DFT results

Q: What does r²SCAN+rVV10 give for the reaction MoF6 → MoF5* + F* at a full inhibitor layer of bis(dimethylamino)dimethylsilane (bound by SiMe2(NMe2)2 + H* → SiC4H12N* + C2H7N; 1.8 per nm²) on amorphous Al2O3 with 7.2 OH per nm² (1.11 nm² cell) (remark: not checked against measurements; from a constrained structure, not a true saddle; one patch of a glass that a learned potential made; other bonds change too; the slab has a lower form; the top may be a constrained point on the way into the layer)?
A: The transition-state energy relative to the separated reactants is -0.35 eV and the shift of the transition-state energy by the inhibitor, inhibited less uninhibited surface, each at its best site is 1.45 eV.

Task: estimate the rev-vdW-DF2//r²SCAN+rVV10 result for the reaction Mo(cht)(CO)3 → Mo(cht)(CO)2* + CO (Mo(cht)(CO)3 = tricarbonyl(cycloheptatriene)molybdenum) at a full inhibitor layer of acetic acid (bound by AcOH + OH* → C2H3O2* + H2O; 3.4 per nm²), less one molecule per cell, on amorphous SiO2 with 4.1 OH per nm² (1.45 nm² cell) (remark: not checked against measurements; from a constrained structure, not a true saddle; one patch of a glass that a learned potential made; the slab has a lower form).
Answer: transition-state energy relative to the separated reactants 1.59 eV, activation energy E_a referenced to the adsorbed state 2.29 eV and shift of the transition-state energy by the inhibitor, inhibited less uninhibited surface, each at its best site 0.77 eV

Task: estimate the r²SCAN+rVV10 result for the reaction TaCl5 → TaCl4* + Cl* at a full inhibitor layer of butanethiol (bound by BuSH → C4H9S* + ½ H2; 6.1 per nm²), less one molecule per cell, on clean Cu(111) surface (supercell area of 1.48 nm²) (remark: not checked against measurements).
Answer: transition-state energy relative to the separated reactants 0.18 eV, activation energy E_a referenced to the adsorbed state 0.93 eV, shift of the transition-state energy by the inhibitor, inhibited less uninhibited surface, each at its best site 1.59 eV and reaction energy with the products still adsorbed, referenced to the separated reactants 0.15 eV

Q: What does rev-vdW-DF2//r²SCAN+rVV10 give for the reaction [C6H6N]* + RuCpEt(CO)2 → [C6H6N]Ru(C5H5)Et(CO)* + CO (RuCpEt(CO)2 = dicarbonyl(cyclopentadienyl)(ethyl)ruthenium) at a full inhibitor layer of aniline (bound by aniline → C6H6N* + ½ H2; 1.9 per nm²) on clean Ru(0001) surface (supercell area of 1.57 nm²) (remark: not checked against measurements)?
A: The transition-state energy relative to the separated reactants is 0.80 eV, the activation energy E_a referenced to the adsorbed state is 2.29 eV, the reaction energy with the products still adsorbed, referenced to the separated reactants is -1.34 eV and the reaction energy from the separated reactants to the separated products is 0.86 eV.

Q: What does optB88-vdW//r²SCAN+rVV10 give for the reaction O-H* + Hf(NMe2)4 → O-Hf(NMe2)3* + HNMe2 (Hf(NMe2)4 = tetrakis(dimethylamido)hafnium) at a full inhibitor layer of bis(dimethylamino)dimethylsilane (bound by SiMe2(NMe2)2 + H* → SiC4H12N* + C2H7N; 2.3 per nm²) on monoclinic ZrO₂(1̄11), hydroxylated (4.5 bridging OH per nm²) (supercell area of 1.33 nm²) (remark: not checked against measurements; from a constrained structure, not a true saddle; the reference layer relaxed to a lower form)?
A: The transition-state energy relative to the separated reactants is 4.83 eV, the activation energy E_a referenced to the adsorbed state is 5.59 eV and the shift of the transition-state energy by the inhibitor, inhibited less uninhibited surface, each at its best site is 7.05 eV.

Q: What does r²SCAN+rVV10 give for the reaction O-H* + SiMe2(NMe2)2 → O-SiMe2(NMe2)* + HNMe2 (SiMe2(NMe2)2 = bis(dimethylamino)dimethylsilane) on native-oxide model for ruthenium consisting of a disordered RuO₂ layer on Ru(0001) with 3.8 OH per square nanometre (supercell area of 1.57 nm²) (remark: this method missed its lab check on barriers; a higher saddle may lie on the way; its electronic state is in doubt; one patch of a glass that a learned potential made)?
A: The transition-state energy relative to the separated reactants is -1.11 eV.

Q: What does ωB97M-V//r²SCAN+rVV10 give for the reaction [C4H9O3P]H* + HfCl4 → [C4H9O3P]HfCl3* + HCl at a full inhibitor layer of butylphosphonic acid (bound by BuPO3H2 + OH* → PC4H10O3* + H2O; 3.3 per nm²), less one molecule per cell, on a-HfO₂ with an OH site density of 6.7 sites/nm² (supercell area of 1.19 nm²) (remark: not checked against measurements; one patch of a glass that a learned potential made; the reference layer relaxed to a lower form)?
A: The transition-state energy relative to the separated reactants is -1.10 eV, the activation energy E_a referenced to the adsorbed state is 0.99 eV, the reaction energy with the products still adsorbed, referenced to the separated reactants is -1.43 eV and the reaction energy from the separated reactants to the separated products is -1.26 eV.

Task: estimate the r²SCAN+rVV10 result for the reaction N-H* + HfCl4 → N-HfCl3* + HCl at a full inhibitor layer of acetic acid (bound by AcOH + NH2* → C2H3O2* + NH3; 4.3 per nm²) on amorphous Si₃N₄ surface with 4.3 NH₂ nm⁻² and 4.3 NH nm⁻² (supercell area of 1.16 nm²) (remark: not checked against measurements; its edge-sharing tetrahedra may be unusually reactive; one patch of a glass that a learned potential made; the slab has a lower form).
Answer: transition-state energy relative to the separated reactants 0.35 eV, activation energy E_a referenced to the adsorbed state 2.15 eV, shift of the transition-state energy by the inhibitor, inhibited less uninhibited surface, each at its best site 1.64 eV, reaction energy with the products still adsorbed, referenced to the separated reactants 0.32 eV and reaction energy from the separated reactants to the separated products 0.38 eV

Task: estimate the r²SCAN+rVV10 result for the reaction CoCp2 → C10H9Co* + H* (by C-H scission; CoCp2 = bis(cyclopentadienyl)cobalt) at a full inhibitor layer of acetylacetone (enol) (bound by Hacac → C5H7O2* + ½ H2; 2.7 per nm²), less one molecule per cell, on bare Co(0001) (1.47 nm² cell) (remark: not checked against measurements; its electronic state is in doubt).
Answer: transition-state energy relative to the separated reactants -0.48 eV, activation energy E_a referenced to the adsorbed state 0.57 eV, shift of the transition-state energy by the inhibitor, inhibited less uninhibited surface, each at its best site 0.52 eV and reaction energy with the products still adsorbed, referenced to the separated reactants -1.31 eV

Q: What does HSE06-D3(BJ)//r²SCAN+rVV10 give for the ligand transfer O* + NbF5 → O-NbF4* + F*, which hands F to a top Cu atom (originally bonded to 1 O) on clean Cu₂O(111) surface (cell area 1.24 nm²) (remark: not checked against measurements; a higher saddle may lie on the way; a lower path may exist; a spin crossing wasn't calculated; much of the barrier may be the way back from a partly reacted state)?
A: The transition-state energy relative to the separated reactants is -0.82 eV and the energy barrier for the back reaction is -0.03 eV.

Task: estimate the PBE0-D3(BJ) on r²SCAN+rVV10 geometries result for the reaction P-O + NH3 → P-NH2 + H-O of one molecule with one P-O bond in Si₂₈B₆P₄O₇₅ glass (a borophosphosilicate with Si, B and P in the atomic proportions 14:3:2) (one representative 1.57 Å P–O bond in a 138° P–O–Si linkage, with 4 O ligands on the attacked P and 1 P and 1 Si on the leaving O) (remark: barely checked against measurements; the glass is a bond-switching model; probably about 0.2 eV too low, to judge by coupled cluster on molecules; the highest of 2 saddles; the H passes by way of another atom; a higher saddle may lie on the way).
Answer: E_TS (vs. free gas + empty glass) 1.49 eV

Q: What does PBE0-D3(BJ) on r²SCAN+rVV10 geometries give for the reaction Ta-O + H2 → Ta-H + H-O of one molecule with one Ta-O bond in Ta₂O₅ in the amorphous state (one bond chosen as representative, 2.05 Å long, coordination 6 O at the attacked Ta and 3 Ta at the leaving O, angles to the bond at that O 108° and 124°) (remark: barely checked against measurements; a learned potential made the glass; probably about 0.2 eV too low, to judge by coupled cluster on molecules; the search is unsure in glasses with a metal; reducing the cations instead may be far more favourable; the attacked bond doesn't fully break; a higher saddle may lie on the way)?
A: The E_TS (vs. free gas + empty glass) is 1.80 eV and the transition-state energy above the molecule's lowest state beside the bond is 1.31 eV.

Q: What does r²SCAN+rVV10 give for the reaction Si-O + H2 → Si-H + H-O of one molecule with one Si-O bond in amorphous silicon oxycarbide with 9% C and no H (modelled as Si42C10O64) (at one 1.63 Å bond picked as typical, with the attacked Si bonded to 4 O, and the leaving O to 2 Si at an angle of 134° to the bond) (remark: barely checked against measurements; the glass is a bond-switching model; probably about 0.2 eV too low, to judge by coupled cluster on molecules)?
A: The E_TS (vs. free gas + empty glass) is 2.61 eV and the transition-state energy above the molecule's lowest state beside the bond is 2.55 eV.

Task: estimate the rev-vdW-DF2//r²SCAN+rVV10 result for the reaction Ru(tmm)(CO)3 → Ru(tmm)(CO)2* + CO* (Ru(tmm)(CO)3 = tricarbonyl(trimethylenemethane)ruthenium) at a full inhibitor layer of acetylacetone (enol) (bound by Hacac → C5H7O2* + H*; 2.6 per nm²), less one molecule per cell, on bare C54-TiSi2(001) (1.57 nm² cell) (remark: not checked against measurements; from a constrained structure, not a true saddle; the inhibitors move aside, over an unknown barrier; the slab has a lower form).
Answer: transition-state energy relative to the separated reactants -1.33 eV, activation energy E_a referenced to the adsorbed state 0.07 eV and shift of the transition-state energy by the inhibitor, inhibited less uninhibited surface, each at its best site 0.93 eV

Task: estimate the RPBE//r²SCAN+rVV10 result for the reaction acetone → C3H5O* + H* (by C-H scission) on clean Mo(110) surface (supercell area of 1.12 nm²) (remark: r2SCAN+rVV10 missed its lab check on barriers).
Answer: transition-state energy relative to the separated reactants -0.14 eV

Task: estimate the r²SCAN+rVV10 result for the reaction Si-H* + MoCl5 → Si-Cl* + MoHCl4 at a full inhibitor layer of butylphosphonic acid (bound by BuPO3H2 + H* → PC4H10O3* + H2; 5.1 per nm²), less one molecule per cell, on Si(100)-(2×1) with H-Si-Si-H surface dimers (one H per dimer atom) (supercell area of 1.18 nm²) (remark: not checked against measurements; a structure isn't fully relaxed; from a constrained structure, not a true saddle).
Answer: transition-state energy relative to the separated reactants 1.35 eV, activation energy E_a referenced to the adsorbed state 2.03 eV and shift of the transition-state energy by the inhibitor, inhibited less uninhibited surface, each at its best site 1.40 eV

Task: estimate the rev-vdW-DF2 on r²SCAN+rVV10 geometries result for the reaction Si-O + HCl → Si-Cl + H-O of one molecule with one Si-O bond in P-doped amorphous SiO2 (PSG) with eight Si atoms for every P atom (simulation cell Si₃₂P₄O₇₄) (site selected for a low-lying product state, Si–O distance 1.63 Å, first shell of 4 O for the attacked Si and 2 Si for the leaving O, Si–O–Si = 137°) (remark: barely checked against measurements; the glass is a bond-switching model; probably about 0.2 eV too low, to judge by coupled cluster on molecules).
Answer: E_TS (vs. free gas + empty glass) 2.18 eV

Q: What does rev-vdW-DF2//r²SCAN+rVV10 give for the reaction WF6 → WF5* + F* at a full inhibitor layer of aniline (bound by aniline → C6H6N* + ½ H2; 4.5 per nm²), less one molecule per cell, on bare TiN(100) (1.78 nm² cell) (remark: not checked against measurements; the top may be a constrained point on the way into the layer)?
A: The transition-state energy relative to the separated reactants is -0.33 eV and the shift of the transition-state energy by the inhibitor, inhibited less uninhibited surface, each at its best site is 2.03 eV.

Q: What does rev-vdW-DF2//r²SCAN+rVV10 give for the reaction AlMe2(OiPr) → AlC4H10O* + CH3* (AlMe2(OiPr) = isopropoxodimethylaluminium) at a full inhibitor layer of aniline (bound by aniline → C6H6N* + ½ H2; 2.0 per nm²), less one molecule per cell, on clean W(110) surface (supercell area of 1.48 nm²) (remark: not checked against measurements; from a constrained structure, not a true saddle)?
A: The transition-state energy relative to the separated reactants is -2.55 eV and the shift of the transition-state energy by the inhibitor, inhibited less uninhibited surface, each at its best site is 0.00 eV.

Task: estimate the rev-vdW-DF2 on r²SCAN+rVV10 geometries result for the reaction Si-N + HBr → Si-Br + H-N of one molecule with one Si-N bond in hydrogenated amorphous silicon carbon nitride (SiCN:H) with 39 at.% H (model composition Si₃₆N₂₂C₂₈H₅₄) (lowest of all such bonds tested) (remark: barely checked against measurements; the glass is a bond-switching model; probably about 0.2 eV too low, to judge by coupled cluster on molecules).
Answer: E_TS (vs. free gas + empty glass) -0.13 eV

Q: What does PBE0-D3(BJ) on r²SCAN+rVV10 geometries give for the reaction Si-O + HCl → Si-Cl + H-O of one molecule with one Si-O bond in Si₂₇C₁₈O₄₅H₅₄ model of organosilicate glass (SiCOH) with a methyl-to-silicon ratio of 2:3 (scission of a representative 1.62 Å bond, with 4 O around the attacked silicon and 2 Si subtending 139° at the leaving oxygen) (remark: barely checked against measurements; the glass is a bond-switching model; probably about 0.2 eV too low, to judge by coupled cluster on molecules)?
A: The E_TS (vs. free gas + empty glass) is 1.29 eV and the transition-state energy above the molecule's lowest state beside the bond is 1.69 eV.

Task: estimate the rev-vdW-DF2//r²SCAN+rVV10 result for the reaction O-H* + MoCl5 → O-MoCl4* + HCl at a full inhibitor layer of trimethoxy(propyl)silane (bound by Si(nPr)(OMe)3 + H* → SiC5H13O2* + CH4O; 2.0 per nm²) on a-TiO₂ with an OH site density of 4.1 sites/nm² (supercell area of 1.46 nm²) (remark: not checked against measurements; from a constrained structure, not a true saddle; one patch of a glass that a learned potential made).
Answer: transition-state energy relative to the separated reactants 0.07 eV, activation energy E_a referenced to the adsorbed state 0.76 eV and shift of the transition-state energy by the inhibitor, inhibited less uninhibited surface, each at its best site 0.78 eV

Task: estimate the r²SCAN on r²SCAN+rVV10 geometries result for the reaction Si-H + H2O → Si-OH + H2 of one molecule with one Si-H bond in amorphous hydrogenated silicon with 10 at.% hydrogen content (simulated as H₁₂Si₁₀₈) (lowest of all such bonds tested) (remark: barely checked against measurements; a learned potential made the glass; some cells of the glass have a lower form; probably about 0.2 eV too low, to judge by coupled cluster on molecules).
Answer: E_TS (vs. free gas + empty glass) 1.33 eV